Calculated properties

1. NiTa2O6 in P42/mnm: DFT-r2SCAN ρ 8.45 g/cm^3, formation energy ΔE_cp relative to the most competing phases -32 meV atom⁻¹, crystal binding energy relative to isolated atoms 6.87 eV/atom
2. Ba₁₃W₁₀O₃₉ in R3̄m: DFT-r2SCAN (remark: the magnetic order is undecided) largest site-resolved magnetic moment 0.37 μB, μ_0M_s 0.00 T, magnitude of the spin polarisation of the Fermi-level density of states 0.00 %, energy of the lowest non-ferromagnetic order relative to the ferromagnetic state -3 meV per magnetic atom
3. CsSeS₃ in C2: r2SCAN+rVV10 ΔH_f -0.51 eV/atom
4. In₂VO₄(AsO₄) in Pmc2₁: DFT-r2SCAN magnetization M 0.00 μB/atom
5. Cs₃LiCuCl₅ in Pnma: r2SCAN+rVV10 ρ 3.47 g/cm^3, formation energy ΔE_cp relative to the most competing phases 18 meV atom⁻¹, crystal binding energy relative to isolated atoms 3.42 eV/atom
6. Ca₃LaH₉ in P3m1: DFT-r2SCAN ΔH_f -0.66 eV/atom
7. Ag₄PbMg₁₃In₂Te₂₀ in P1: r2SCAN+rVV10 modulus of rigidity 12 GPa, elastic modulus 33 GPa
8. rhombohedral LiNbO₃(112̄0) surface in R3c: DFT-r2SCAN H adsorption energy at an anion site 0.50 eV
9. CaMgCd₂S₄(100) surface in Pc: DFT-r2SCAN surface formation energy 0.50 J/m^2
10. NaMnFeO4 in Pmmn, element: Na, temperature: 600, vacancies: 2: PET-OMat corrected by r2SCAN, by classical dynamics log10 Na self-diffusivity (or upper limit) in MD simulations with a DFT-corrected force field at T = 600 K and 2% Na-site vacancy concentration -5.25 cm²/s, base-10 logarithm of the partial ionic conductivity of sodium at 600 K with 2% of Na sites unoccupied (value or upper bound) -0.47 log₁₀ of S/cm, Arrhenius barrier E_act for Na diffusion at a vacancy fraction of 2% on Na sites, by MD with a DFT-corrected force field 0.25 eV
11. GaTh₂N₂(112) surface in P4/nmm: DFT (LDA) surface formation energy 1.31 J/m^2
12. CdSi₂As₃I in Ama2: DFT-HSE06 computed E_g 0.00 eV
13. Na₆Bi₂O in C2/m: r2SCAN+rVV10 ρ 4.29 g/cm^3, formation energy ΔE_cp relative to the most competing phases 35 meV atom⁻¹, crystal binding energy relative to isolated atoms 2.38 eV/atom, density of states at the Fermi level 0.02 per eV per atom
14. GaHfSe3 in P63/mmc: r2SCAN+rVV10 ΔH_f -1.20 eV/atom
15. Mn3Pt4Al in I4/mmm, (101) surface: RPBE RPBE-calculated hydrogen adsorption energy ΔE_H* -0.28 eV, DFT-RPBE OH adsorption energy -0.39 eV, H adsorption energy minus OH adsorption energy (RPBE) 0.11 eV
16. Co₃Ga₂Sb in P4/nmm: DFT-r2SCAN largest site-resolved magnetic moment 0.87 μB, μ_0M_s 0.00 T, magnitude of the spin polarisation of the Fermi-level density of states 0.00 %, energy of the lowest non-ferromagnetic order relative to the ferromagnetic state -17 meV per magnetic atom